Calculated properties

Q: What does HSE give for interstitial H in the near-interface region of the HfO₂/GaAs(110) system (6.2 Å into the GaAs from interface 2, the lower (110) face of GaAs against HfO2, bonded to 1 As + 1 Ga at charge +1, bonded to 1 Ga at charge -1) (remark: one site in one model; one charge is only metastable; its depth differs with its charge; this method missed its lab check; includes rebonding)?
A: The defect transition level above the valence band of GaAs for charge +1 → 0, without lattice relaxation after the transition is 1.60 eV, the relaxation energy after the vertical transition from charge +1 to 0 is 0.33 eV, the defect transition level above the valence band of GaAs for charge 0 → +1, without lattice relaxation after the transition is 0.80 eV, the relaxation energy after the vertical transition from charge 0 to +1 is 0.46 eV and the mass-weighted displacement ΔQ between charge states +1 and 0 is 9.3 amu^½ Å.